Calculations on an Al atom (bonded to 1 H at 1.56 Å and 3 O at 1.72 to 1.83 Å; bonded to the added H; 0.5 Å into the amorphous SiO2 from the interface) at interstitial H (charge -1; 1.4 Å into the amorphous SiO2 from the interface) in a stack of amorphous Al2O3/amorphous SiO2 heterostructure with HSE06 ΔSCF (remark: atoms' shifts narrowly missed their lab check; one small model of the interface; the frozen core made Al's shifts 12% off in test molecules; includes this model's interface dipole; not converged with the cell's size) yield an Al 2p core-level shift with respect to the mean binding energy in the interior of a-Al2O3 without the defect of -1.39 eV.
Calculations on Al on Mg's site next to N on O's site in MgO [Fm-3m] (charge 0, atom: Al with 1 N at 1.90 Å and 5 O at 2.02 to 2.06 Å, part of the defect) with HSE06 ΔSCF on r2SCAN geometries (remark: such values missed their lab check, which had only other elements) yield an Al 2p BE shift referenced to the aluminum-on-magnesium defect with charge +1 of -0.95 eV.
With PBEsol ΔSCF on HSE06 geometries, we obtain for an Al atom (bonded to 4 O at 1.80 to 1.88 Å; 1.9 Å from the defect's centre; 4.1 Å into the amorphous Al2O3 from the interface) at an O vacancy (charge +1; spin moment 1 μB; 4.4 Å into the amorphous Al2O3 from the interface) in a stack of Al2O3 (amorphous) on Ga2O3(-201) (β phase) (remark: atoms' shifts narrowly missed their lab check; one small model of the interface; the glass has partly ordered; the mean of any spin-split line; the frozen core made Al's shifts 12% off in test molecules) an Al 2p core-level shift (CLS) referenced to the same atom in the defect-free cell of 0.38 eV.
Calculations on the (Ge_{Ga}–Al_{Ga}) defect complex in β-Ga2O3 (charge +1, on the Ga site with 6 O at 1.94 to 2.07 Å and the Ga site with 4 O at 1.84 to 1.87 Å, atom: Al with 6 O at 1.87 to 1.98 Å, part of the defect) with HSE06 ΔSCF on r2SCAN geometries (remark: such values missed their lab check, which had only other elements) yield an Al 2p BE shift referenced to the aluminum-on-gallium defect with charge 0 of 0.47 eV.
With HSE06 ΔSCF, we obtain for an Al atom (bonded to 1 H at 1.77 Å and 4 O at 1.81 to 1.87 Å; bonded to the added H; 5.3 Å into the amorphous Al2O3 from the other interface) at interstitial H (charge -1; 4.7 Å into the amorphous Al2O3 from the interface) in a stack of amorphous HfO2/amorphous Al2O3 heterostructure (remark: atoms' shifts narrowly missed their lab check; one small model of the interface; the frozen core made Al's shifts 12% off in test molecules) an Al 2p core-level shift with respect to the mean binding energy in the interior of a-Al2O3 without the defect of -0.48 eV.
With HSE06 ΔSCF on r2SCAN geometries, we obtain for the (Zn_{Al}–C_{N}) defect complex in w-AlN (charge 0, atom: Al with 3 N at 1.87 to 1.92 Å and 1 C at 1.94 Å, 1.9 Å from the defect) (remark: such values missed their lab check, which had only other elements; the ground state's spin is unsure) an Al 2p core-electron binding energy shift (ΔCEBE) relative to the pristine lattice of -0.32 eV.
Calculations on an Al atom (bonded to 4 O at 1.74 to 1.80 Å; 4.0 Å from the defect's centre; 4.9 Å into the amorphous Al2O3 from the interface) at an O vacancy with added H (charge +3; 4.7 Å into the amorphous Al2O3 from the interface) in a stack of amorphous Al2O3 on amorphous In3GaZn2O8 with r2SCAN ΔSCF on HSE06 geometries (remark: atoms' shifts narrowly missed their lab check; one small model of the interface; includes a wider rearrangement of the stack; atoms move off their sites; the passivant doesn't stay bonded at the defect; the frozen core made Al's shifts 12% off in test molecules) yield an Al 2p core-level shift with respect to the mean binding energy in the interior of a-Al2O3 without the defect of 1.06 eV.
Calculations on the (N_{Se}–Al_{Zn}) defect complex in sphalerite ZnSe (charge 0, atom: Al with 1 N at 1.85 Å and 3 Se at 2.48 Å, part of the defect) with HSE06 ΔSCF on r2SCAN geometries (remark: such values missed their lab check, which had only other elements) yield an Al 2p BE shift referenced to the aluminum-on-zinc defect with charge +1 of -0.63 eV.
Calculations on an Al atom (bonded to 3 N at 1.86 Å; 2.1 Å from the defect's centre; 0.9 Å into the Al0.25Ga0.75N from the interface at the N face (000-1) of GaN) at an N vacancy (charge +1; 1.6 Å into the Al0.25Ga0.75N from the interface at the N face (000-1) of GaN) in a stack of fully strained Al0.25Ga0.75N on (0001) GaN with PBEsol ΔSCF on HSE06 geometries (remark: atoms' shifts narrowly missed their lab check; one small model of the interface; the alloy is an ordered stand-in; the frozen core made Al's shifts 12% off in test molecules) yield an Al 2p core-level shift relative to the mean binding energy inside defect-free Al0.25Ga0.75N of 0.70 eV, an initial-state contribution to the Al 2p core-level shift relative to the mean line position inside defect-free Al0.25Ga0.75N of 1.05 eV and a final-state contribution to the Al 2p binding-energy shift relative to the mean line inside defect-free Al0.25Ga0.75N of -0.35 eV.
With HSE06 ΔSCF, we obtain for an Al atom (bonded to 4 O at 1.74 to 1.81 Å; 2.8 Å from the defect's centre; 1.7 Å into the amorphous Al2O3 from the interface) at an O vacancy (charge 0; 0.9 Å into the amorphous Al2O3 from the interface) in a stack of amorphous ZrO2/amorphous Al2O3 heterostructure (remark: atoms' shifts narrowly missed their lab check; one small model of the interface; includes a wider rearrangement of the stack; the frozen core made Al's shifts 12% off in test molecules) an Al 2p core-level shift with respect to the mean binding energy in the interior of a-Al2O3 without the defect of 0.18 eV.
With PBEsol ΔSCF on HSE06 geometries, we obtain for an Al atom (bonded to 3 N at 1.89 to 1.95 Å; 1.8 Å from the defect's centre; 5.8 Å into the Al0.25Ga0.75N from the interface at the metal face (0001) of Al0.25Ga0.75N) at an N vacancy (charge 0; spin moment 1 μB; 5.8 Å into the Al0.25Ga0.75N from the interface at the N face (000-1) of Al0.25Ga0.75N) in a stack of Si3N4/Al0.25Ga0.75N (polar faces) (remark: atoms' shifts narrowly missed their lab check; one small model of the interface; the mean of any spin-split line; the frozen core made Al's shifts 12% off in test molecules) an Al 2p core-level shift (CLS) referenced to the same atom in the defect-free cell of 0.02 eV.
With PBEsol ΔSCF on r2SCAN geometries, we obtain for the (Bi_{Ge}–Al_{Ge}) defect complex in alpha-Ge (at the measured lattice, charge 0, atom: Al with 3 Ge at 2.42 Å and 1 Bi at 2.68 Å, part of the defect) (remark: such values missed their lab check, which had only other elements; one k-point can split like atoms by about 0.3 eV) an Al 2p BE shift referenced to the aluminum-on-germanium defect with charge -1 of 0.42 eV.
With HSE06 ΔSCF on r2SCAN geometries, we obtain for the (Si_{La}–Al_{La}) defect complex in hexagonal La2O3 (charge -1, atom: Al with 4 O at 1.76 to 1.81 Å, part of the defect) (remark: such values missed their lab check, which had only other elements) an Al 2p BE shift referenced to the aluminum-on-lanthanum defect with charge 0 of -0.30 eV.
With PBEsol ΔSCF on HSE06 geometries, we obtain for an Al atom (bonded to 4 O at 1.77 to 1.85 Å and 1 Cl at 2.36 Å; bonded to the added Cl; 0.3 Å into the amorphous InGaZnO4 from the interface) at an O vacancy with added 2 Cl (charge 0; 0.4 Å into the amorphous InGaZnO4 from the interface) in a stack of amorphous Al2O3/amorphous InGaZnO4 heterostructure (remark: atoms' shifts narrowly missed their lab check; one small model of the interface; includes a wider rearrangement of the stack; the frozen core made Al's shifts 12% off in test molecules) an Al 2p core-level shift (CLS) referenced to the same atom in the defect-free cell of 0.15 eV, an Al 2p core-level shift in the initial-state approximation, with respect to the same atom in the absence of the defect of 0.23 eV and a final-state component of the Al 2p CLS vs. the same atom in the defect-free cell of -0.08 eV.
Calculations on Al on Zr's site next to Ga on Zr's site in monoclinic ZrO2 [P21/c] (charge -2, atom: Al with 6 O at 1.87 to 2.24 Å, part of the defect) with HSE06 ΔSCF on r2SCAN geometries (remark: such values missed their lab check, which had only other elements) yield an Al 2p BE shift referenced to the aluminum-on-zirconium defect with charge -1 of -0.41 eV.
With PBEsol ΔSCF on HSE06 geometries, we obtain for an Al atom (bonded to 5 O at 1.82 to 1.92 Å; 1.9 Å from the defect's centre; 4.9 Å into the amorphous Al2O3 from the interface) at an O vacancy (charge +2; 4.3 Å into the amorphous Al2O3 from the interface) in a stack of Al2O3 layer on the (001) surface of silicon (remark: atoms' shifts narrowly missed their lab check; one small model of the interface; includes a wider rearrangement of the stack; an unsure alignment; the frozen core made Al's shifts 12% off in test molecules) an Al 2p core-level shift (CLS) referenced to the same atom in the defect-free cell of 0.84 eV, an Al 2p core-level shift in the initial-state approximation, with respect to the same atom in the absence of the defect of 0.82 eV and a final-state component of the Al 2p CLS vs. the same atom in the defect-free cell of 0.02 eV.
Calculations on the (Zn_{Ga}–Al_{Ga}) defect complex in α-GaN (charge -1, atom: Al with 4 N at 1.85 to 1.91 Å, part of the defect) with PBEsol ΔSCF on r2SCAN geometries (remark: such values missed their lab check, which had only other elements) yield an Al 2p BE shift referenced to the aluminum-on-gallium defect with charge 0 of -0.51 eV.
Calculations on the (F_{O}–Al_{Ge}) defect complex in quartz-type GeO2 (charge 0, atom: Al with 3 O at 1.70 to 1.72 Å and 1 F at 1.87 Å, part of the defect) with PBEsol ΔSCF on r2SCAN geometries (remark: such values missed their lab check, which had only other elements) yield an Al 2p BE shift referenced to the aluminum-on-germanium defect with charge -1 of 1.60 eV.
Calculations on the (Vac_{O}–Al_{Y}) defect complex in cubic Y2O3 (charge +2, on the Y site with 6 O at 2.25 to 2.33 Å, atom: Al with 4 O at 1.82 to 1.85 Å, part of the defect) with PBEsol ΔSCF on r2SCAN geometries (remark: such values missed their lab check, which had only other elements) yield an Al 2p BE shift referenced to the aluminum-on-yttrium defect with charge 0 of 0.43 eV.
With r2SCAN ΔSCF, we obtain for an Al atom (bonded to 1 O at 1.86 Å and 6 Ti at 2.73 to 3.18 Å; 2.8 Å from the defect's centre; in the electrode's outer plane) at Si on Ti's site (in the electrode's outer plane) in a stack of monoclinic HfO2(001) between Ti3AlC(001) electrodes (remark: atoms' shifts narrowly missed their lab check; one small model of the interface; atoms move off their sites; the stack's own moments are left out; the frozen core made Al's shifts 12% off in test molecules) an Al 2p core-level shift (CLS) referenced to the same atom in the defect-free cell of 0.84 eV.
Calculations on an Al atom (bonded to 4 O at 1.79 to 2.11 Å and 1 N at 1.84 Å; bonded to the added N; 3.6 Å into the amorphous Al2O3 from the interface) at an O vacancy with added N (charge -1; 5.4 Å into the amorphous Al2O3 from the interface) in a stack of amorphous Al2O3 on amorphous InGa3Zn2O8 with HSE06 ΔSCF (remark: atoms' shifts narrowly missed their lab check; one small model of the interface; includes a wider rearrangement of the stack; the frozen core made Al's shifts 12% off in test molecules) yield an Al 2p core-level shift (CLS) referenced to the same atom in the defect-free cell of -0.50 eV.
Calculations on Hf on Al's site in rhombohedral LaAlO3 [R-3c] (charge +1, atom: Al with 6 O at 1.90 to 1.91 Å, 5.4 Å from the defect) with r2SCAN ΔSCF (remark: such values missed their lab check, which had only other elements) yield an Al 2p core-electron binding energy shift (ΔCEBE) relative to the pristine lattice of 0.09 eV, an initial-state Al 2p binding-energy shift with respect to the pristine crystal of 0.09 eV and a final-state relaxation contribution to the Al 2p BE shift from the perfect-lattice value of 0.00 eV.
Calculations on the (N_{O}–Hf_{Al}) defect complex in α-Al2O3 (charge 0, atom: Al with 1 N at 1.84 Å and 5 O at 1.87 to 2.01 Å, 1.8 Å from the defect) with r2SCAN ΔSCF (remark: such values missed their lab check, which had only other elements) yield an Al 2p core-electron binding energy shift (ΔCEBE) relative to the pristine lattice of -0.62 eV, an initial-state Al 2p binding-energy shift with respect to the pristine crystal of -0.48 eV and a final-state relaxation contribution to the Al 2p BE shift from the perfect-lattice value of -0.14 eV.
Calculations on an Al atom (bonded to 1 F at 1.74 Å and 4 O at 1.82 to 1.89 Å; bonded to the added F; 2.4 Å into the amorphous Al2O3 from the interface) at an As dangling bond (backed by two Ga and one In) with added F (charge 0; 0.3 Å into the amorphous Al2O3 from the interface) in a stack of In0.5Ga0.5As(110) with an overlayer of Al2O3 with HSE06 ΔSCF (remark: atoms' shifts narrowly missed their lab check; one small model of the interface; the alloy is an ordered stand-in; the passivant doesn't stay bonded at the defect; the defect has rebonded away from its first site; the frozen core made Al's shifts 12% off in test molecules) yield an Al 2p core-level shift with respect to the mean binding energy in the interior of a-Al2O3 without the defect of -0.62 eV.
Calculations on an Al atom (bonded to 3 O at 1.77 to 2.17 Å and 1 C at 1.91 Å; 2.1 Å from the defect's centre; 0.9 Å into the amorphous Al2O3 from the interface at the C face (000-1) of 4H-SiC) at an O vacancy (charge +2; 1.8 Å into the amorphous Al2O3 from the interface at the C face (000-1) of 4H-SiC) in a stack of Al2O3/4H-SiC(0001) stack with HSE06 ΔSCF (remark: atoms' shifts narrowly missed their lab check; one small model of the interface; includes a wider rearrangement of the stack; atoms move off their sites; the frozen core made Al's shifts 12% off in test molecules) yield an Al 2p core-level shift (CLS) referenced to the same atom in the defect-free cell of 1.27 eV.
Calculations on an Al atom (bonded to 5 O at 1.82 to 2.05 Å; 3.1 Å into the amorphous Al2O3 from the electrode's outer plane) in a stack of TaN(001)/a-Al2O3/TaN(001) MIM structure with LAK ΔSCF on r2SCAN geometries (remark: atoms' shifts narrowly missed their lab check; one small model of the interface; the stack has a lower, rebuilt form; the shift's zero is unsure by a few tenths of an eV; the frozen core made Al's shifts 12% off in test molecules) yield an Al 2p binding energy shift relative to the average in amorphous Al2O3 at 3 to 5.5 Å from the metal of 0.39 eV.
Calculations on an Al atom (bonded to 4 O at 1.70 to 1.79 Å; bonded to the added O; 2.8 Å into the amorphous Al2O3 from the electrode's outer plane) at interstitial O (1.7 Å into the amorphous Al2O3 from the electrode's outer plane) in a stack of metal-insulator-metal stack (amorphous Al2O3, TiN(001) electrodes, O excess of 5.2 atoms/nm²) with PBEsol ΔSCF on r2SCAN geometries (remark: atoms' shifts narrowly missed their lab check; one small model of the interface; the stack has a lower, rebuilt form; includes a wider rearrangement of the stack; atoms move off their sites; the shift's zero is unsure by a few tenths of an eV; the frozen core made Al's shifts 12% off in test molecules) yield an Al 2p binding energy shift with respect to the average in defect-free amorphous Al2O3 at 3–5.5 Å from the metal of -0.99 eV, an Al 2p initial-state BE shift relative to the average for atoms between 3 and 5.5 Å from the metal in pristine amorphous Al2O3 of -0.79 eV and an Al 2p final-state shift relative to the mean line of defect-free amorphous Al2O3 between 3 and 5.5 Å from the metal of -0.20 eV.